DFT results

crystal  symmetry  method  result
intermetallic RhZn3  I4/mmm, tetragonal  DFT-r2SCAN  nearest neighbours (Rh–Zn) 2.64 Å; nearest neighbours (Zn–Zn) 2.64 Å
Ba2LaBiO6 (barium lanthanum bismuth oxide)  R-3, rhombohedral  DFT-r2SCAN  nearest neighbours (Bi–O) 2.11 Å; nearest neighbours (La–O) 2.37 Å; nearest neighbours (Ba–O) 2.73 Å
intermetallic YScZnGa  F-43m, cubic  DFT-r2SCAN  nearest neighbours (Sc–Zn) 2.99 Å; nearest neighbours (Y–Ga) 2.99 Å; nearest neighbours (Y–Zn) 2.99 Å
Fr2KNiF6 (francium potassium nickel fluoride)  I4/mmm, tetragonal  r2SCAN+U  nearest neighbours (Ni–F) 1.83 Å; nearest neighbours (K–F) 2.60 Å; nearest neighbours (Fr–F) 3.17 Å